Simulation summary

Q: What does rev-vdW-DF2 give for the decomposition of surface-bound CH$_2$CH$_2$NCH$_2$ to surface-bound C$_2$H$_4$ and CH$_2$N on aluminum-terminated Ni$_2$Al$_3$(10$\bar{1}$1)?
A: The carbon-nitrogen distance in the activated complex (bond being broken) is 2.37 Å, the modulus of the imaginary harmonic frequency of the transition structure on a rigid slab is 201 cm⁻¹, the q$_{Bader}$(ads) at the TS is -2.35 e and the ΔZPE‡ (forward) is -0.09 eV.

Task: estimate the rev-vdW-DF2 result for CNH(ads) → NH(ads) + C(ads) on Pt(111) (remark: the saddle has no imaginary mode on a rigid slab; a much lower path may exist).
Answer: carbon-nitrogen distance in the activated complex (bond being broken) 1.61 Å, q$_{Bader}$(ads) at the TS -0.52 e and ΔZPE‡ (forward) 0.02 eV